{"compound": "AlMe2Cl adsorbed on α-cristobalite SiO2(101) with 4.9 Cl per nm²", "system": "coverage 0.61 per nm², intact", "method": "rev-vdW-DF2//r2SCAN+rVV10", "remark": "not checked against measurements; counts from the monomer, though the vapour can be largely dimers; at best metastable, as a reacted form is lower in r2SCAN+rVV10", "adsorbate binding energy Eb (more negative = stronger binding) [eV]": -0.40}